[r2SCAN+rVV10] free-standing HfO2 slab (parent phase: monoclinic P21/c, orientation: (011), cation layers: 8), with 3 adsorbed HCl per face in a 37 Å² surface unit cell (remark: not checked against measurements): average bond distance in metal layer 1 counting inward from the surface (mean of top and bottom) = 2.173 Å, average bond distance in metal layer 2 counting inward from the surface (mean of top and bottom) = 2.118 Å, average bond distance in metal layer 3 counting inward from the surface (mean of top and bottom) = 2.123 Å, average bond distance in metal layer 4 counting inward from the surface (mean of top and bottom) = 2.122 Å
[r2SCAN+rVV10] vacuum-separated Hf0.5Zr0.5O2 (001) slab containing 2 cation planes and constructed from the non-centrosymmetric orthorhombic structure (space group Pca2_1), polar axis along c, alternating Hf and Zr planes, 2 H2O adsorbed per 26 Å² surface cell on each side (remark: not checked against measurements; it may have no barrier to the lower form; only metastable): average bond distance in metal layer 1 counting from the positively polarised surface = 2.134 Å, average bond distance in metal layer 2 counting from the positively polarised surface = 2.198 Å
[r2SCAN+rVV10] a free-standing (101) film of 3 cation layers cut from monoclinic (P21/c) ZrO2, bare (remark: not checked against measurements; it may have no barrier to the lower form; only metastable): average bond distance in metal layer 1 counting inward from the surface (mean of top and bottom) = 2.028 Å, average bond distance in metal layer 2 counting inward from the surface (mean of top and bottom) = 2.103 Å